Simulation summary

YBiO2F2 (space group P-4m2) by r²SCAN -> r2SCAN gap without the coupling 2.59 eV
Rb5AuCl4 (space group I4/mmm) by r²SCAN -> r2SCAN gap without the coupling 3.16 eV
BaS6 (space group Pbca) by r²SCAN -> r2SCAN gap without the coupling 1.28 eV
Ba2TaN3 (space group Cmcm) by r²SCAN -> r2SCAN gap without the coupling 1.73 eV
C10H23NO4 (space group P-1) by r²SCAN -> r2SCAN gap without the coupling 4.00 eV
K2SCl4 (space group I4/mmm) by r²SCAN -> r2SCAN gap without the coupling 2.46 eV
YAgOS (space group R-3m) by r²SCAN -> r2SCAN gap without the coupling 1.40 eV
PbGaF5 (space group C2/c) by r²SCAN -> r2SCAN gap without the coupling 5.33 eV